First-principles data

compound  space group  system  theory  remark  result  measured
CaPd2As2  I4/mmm  -  PET-OMAD-S (machine-learned potential)  -  formation energy from the elements -0.8 eV per atom  -
Na2SnO3 (disodium tin trioxide)  C2/c  -  GGA-PBEsol  -  formation energy from the elements -1.8 eV per atom  Na2SnO3 (phase not stated): formation enthalpy = -1154 kJ/mol
YAl2N3  P-3m1  (10-10) surface, 10.8 Å film  r2SCAN meta-GGA  doubtful: it includes the strain energy of another functional's geometry  γ_surf 2.6 J m-2  -
AuCuSn2  P-3m1  (10-10) surface, 7.3 Å slab  PET-OMAD-S (machine-learned potential)  -  γ_surf 0.7 J m-2  -